* Al₂Mn (P6/mmm): r²SCAN (remark: not the ground state) volume per atom 15.1 Å³/atom
* BiSbO₃ (Pna2₁): DD-r²SCANH calculated E_g 4.09 eV
* Ti2NbSi2 (P4/mbm), +1.5% uniaxial strain along [110]: PET-OMat-S (machine-learned potential) lowest q = 0 optical phonon frequency ν_opt (minus sign if imaginary) 130.4 cm^-1
* NbRhPb (F-43m): HSE06 (remark: without LO-TO splitting) highest optical phonon frequency at Γ 212 cm^-1
* Cu3Au-type Pt₃V, -3% [001] uniaxial strain: HSE06 magnetization M 0.32 μB/atom [experiment: unstrained Pt3V (Cu3Au type, Pm-3m): saturation moment per atom = 0.0253 μB (atomically ordered)]
* SnCdAg₂S₄ (I-42m): r²SCAN density 4.857 g/cm3, mean NN distance 2.471 Å, a 5.738 Å, unit-cell parameter c 11.94 Å, average distance between Ag and its 4 nearest neighbours 2.548 Å [experiment: SnCdAg2S4 (orthorhombic): density = 4.9521 g/cm³ (X-ray density)]
* Zn₃MgSe₄ (P3m1), lattice parameters set to MgZn₃S₄ values: MS1 calculated lowest direct bandgap 2.460 eV
* Pt3Te5Se (R3): BEEF-vdW volume per atom 26.2 Å³/atom
* LuAlWO6 (P312): PBEsol harmonic mean of the directional hole effective masses 1.670 m₀, isotropic shear modulus μ (Hill approximation) 84.79 GPa, E_Hill 218.6 GPa, C11 331.2 GPa, C12 139.8 GPa
* GaBiO₃ (Cm): PBEsol lowest q = 0 optical phonon frequency ν_opt (minus sign if imaginary) 69.50 cm^-1, direction-averaged optical dielectric constant 5.699, long-wavelength index of refraction (isotropic average) 2.387
* IrAl4 (R-3m): LDA near-Fermi-level density of states (DOS, window half-width ≈ 0.2 eV) 0.414 states/eV per atom
* cuprite Cu₂O: r²SCAN lowest q = 0 optical phonon frequency ν_opt (minus sign if imaginary) 72.04 cm^-1